First-principles data

| Compound | Space group | System | expt. | Functional | Electron affinity [eV] |
|---|---|---|---|---|---|
| ordered Mg0.5Zn0.5O | R3m, rhombohedral | (11-20) face, slab thickness = 8.1 Å | - | PBE | 3.53 |
| LiAlO2 | P41212 | (001) surface, 4.7 Å film | - | LAK | 2.41 |
| ordered Hg0.8Zn0.2S | R3m, rhombohedral | (11-20) face, slab thickness = 8.3 Å | - | r2SCAN+D3(BJ) | 4.77 |
| Cd2Hg3S3Te3Zn | Cm, monoclinic | (010) face, slab thickness = 19.5 Å | - | HSE06 | 4.79 |
| ordered Si0.5Ge0.5 | I-4m2, tetragonal | (100) face, d_slab = 7.8 Å, hydrogen termination | - | PBE | 3.45 |
| stishovite (silica) | - | (100) face, slab thickness = 8.4 Å | SiO2 (amorphous): electron affinity = 0.9 eV (298 K) | PBE | 3.93 |
| Al5InN6 | C2/m, monoclinic | (010) face, slab thickness = 8.9 Å | - | LDA | 4.42 |
| α-lead(II) oxide | P4/nmm, tetragonal | 2D sheet, number of layers: 1 | - | r2SCAN+rVV10 | 1.78 |
| In3Al2P5 | R3m | (11-20) surface, 4.1 Å film | - | AM05 | 3.50 |
| AlAs3GaIn | P3m1, trigonal | (11-20) face, slab thickness = 10.4 Å | - | HSE06 | 3.96 |
| BeS2SeZn2 | Imm2, orthorhombic | (010) face, slab thickness = 22.2 Å | - | PBE0@PBE | 2.49 |
| ordered Sn0.5Si0.5O2 | P-421m, tetragonal | (100) face, slab thickness = 6.8 Å | - | RPBE | 5.50 |
| magnesium oxide (MgO) | - | film with its surfaces parallel to the (110) planes, ~8 Å thick | - | r2SCAN | 2.16 |
| ordered AlP0.4As0.6 | R3m, rhombohedral | (11-20) face, slab thickness = 7.9 Å | - | r2SCAN | 4.20 |
| AlGaO3 | R-3, rhombohedral | (10-11) face, slab thickness = 8.1 Å | - | PBE | 4.63 |
| zinc-blende InSb | F-43m | (110) surface, 9.3 Å film | electron affinity = 4.59 eV (single crystal, (110) face, photoelectric threshold minus gap) | r2SCAN | 3.85 |